Computed values

[HSE12s] CaLa2CoBi (P2/m, No. 10), substitutional Sr on the La site (SrLa), substituted fraction x = 1/12: average DOS within approximately ±0.4 eV of the Fermi level = 0.492 states/eV per atom
[optB88-vdW] CoNiCu2 (R3m, No. 160), neutral Cu-on-Ni antisite defect (CuNi), 36-atom host supercell: average DOS within approximately ±0.4 eV of the Fermi level = 0.868 states/eV per atom, spin polarization ratio near the Fermi energy = -55.77 %, total magnetization of the cell = 18.18 μ_B, maximum atom-resolved spin moment = 1.564 μ_B